rev-vdW-DF2 predicts that MoOCl₄* dissociation to MoOCl₃* + Cl* on Cl/Mo(110) with an initial coverage of 5.3 Cl atoms/nm² (1.12 nm² cell) (remark: this method puts whole depositions too far uphill; the layer rearranges into a higher form than its reference, and a lower one may exist; it may split as it lands) has a reaction energy (each species adsorbed separately) of -0.51 eV.
r2SCAN+rVV10//rev-vdW-DF2 predicts that the reaction RuO(dmbd)* → Ru(dmbd)* + O* on Ru(0001) (dmbd: 2,3-dimethylbutadiene) (remark: this method puts whole depositions too far uphill) has a reaction energy (each species adsorbed separately) of -0.63 eV.